RPBE on rescaled r2SCAN geometries gives brittle cleavage along a (111) sheet of Nb solutes occupying Al lattice sites in Al (Fm-3m, #225) (Nb coverage 3.63 atoms nm⁻² or 1 per 4 primitive 1×1 cells, no net cell charge, cleavage through a 2.30 Å interlayer gap) (remark: not checked against measurements) a relaxed work of separation W_sep (both surfaces combined) of 1.72 J/m². PBEsol + Boltzmann transport with a constant relaxation time predicts that C49 HfSi2 (Cmcm, #63) (after r2SCAN structural relaxation, unit cell with c < a < b) (remark: the same calculation in r2SCAN missed its lab check on Hall coefficients for a constant mean free path; so anisotropic that a polycrystal's value can lie far from the mean) has a low-field ordinary Hall constant at 295 K for a field applied along the a direction (positive if hole-like) of -16.5 ×10⁻¹⁰ m³/C, an ordinary R_H (B ∥ b, B → 0, 295 K) of -2.58 ×10⁻¹⁰ m³/C, a low-field ordinary Hall coefficient R_H at 295 K for B ∥ c of -18.5 ×10⁻¹⁰ m³/C and a direction-averaged initial slope dρ_H/dB of the ordinary Hall resistivity at 295 K (negative if electron-like) of -12.5 ×10⁻¹⁰ m³/C. r2SCAN-D4//PBE0-D3(BJ) predicts that the gas-phase reaction TeH(hmds) → TeH + hmds (hmds: bis(trimethylsilyl)amido) (remark: not checked against measurements; spin-orbit coupling is treated only roughly) has a bond strength as the dissociation enthalpy at T = 298 K of 203.7 kJ/mol. LDA predicts that Pca2₁ ZrO2 with 6.25% Si on the cation sites (film orientation (111), biaxial strain -1%, one Zr30Si2O64 SQS, switching path: uniform, via Pbcm, oxygen through the cation planes) (remark: the same calculation in r2SCAN+rVV10 missed its lab check; real films switch at far lower fields) has a homogeneous-switching coercive field from the path's steepest slope, forward of 20.2 MV/cm and an ideal coercive field from the steepest point of the switching energy profile, backward of 15.0 MV/cm. r2SCAN+rVV10//rev-vdW-DF2 gives H–P bond scission of PH* to H* + P* over the Al/Ni termination of NiAl(110) (remark: the same calculation in rev-vdW-DF2 missed its lab check) an activation energy from the adsorbed reactant of 0.38 eV. HSE06 on r2SCAN geometries gives a Zn atom (bonded to 4 O at 1.92 to 2.03 Å) in amorphous In-Ga-Zn oxide (In:Ga:Zn = 2:1:1) (defect-free, quenched sample 5) (remark: such values missed their lab check; a learned potential made the glass) a zinc-67 quadrupolar coupling C_Q of -10.9 MHz. HSE06 predicts that an O vacancy near the interface of amorphous Al2O3 on amorphous SiO2 (0.5 Å into the amorphous Al2O3 from interface 2, at a site bonded to 3 Al) (remark: one site in one model) has a net spin magnetic moment in charge state 0 of 0.00 μB and a minimum aluminum–aluminum separation across the vacancy in the 0 charge state of 2.67 angstrom. LDA predicts that wurtzite Al0.75Sc0.25N alloyed with B at 8.33% of the cation sites (0 GPa, Al32Sc12B4N48 quasirandom supercell, single configuration) (remark: the same calculation in r2SCAN+rVV10 missed its lab check) has a high-frequency dielectric constant perpendicular to the c axis of 5.30 and an ε_∞ parallel to c of 5.52.